amorphous InGaZnO₄ quenched at 270 K/ps, Ga atom (bonded to 4 O at 1.87 to 1.92 Å), defect-free, melt-quenched sample 2
functional: HSE06 on r²SCAN geometries
remark: such values missed their lab check; a learned potential made the glass
⁷¹Ga quadrupole coupling constant (C_Q): 13.0 MHz